According to DFT (r2SCAN), Pd on the C site in WC [P-6m2, No. 187] has a Bader charge on Pd of -0.66 e, a μ(Pd) of 0 μB, a defect relaxation volume of 14.0 Å3, a minimum Pd-W distance of 2.38 Å and a minimum Pd-C distance of 2.82 Å. According to r2SCAN on r2SCAN+rVV10 geometries, a surface Pd atom (bonded to H and 9 Pd; level with the adsorbate-free surface's top heavy atom; one of 6 alike) beside reacted trisilylamine (split into H6NSi3 (on Pd) and 3 × H (on Pd)) on bare Pd(111) (coverage 0.95 per nm²) (remark: other products may be lower) has a ground-state Bader charge of Pd of 0.00 e and a Bader charge of Pd with the core hole (hole charge included) of 0.19 e.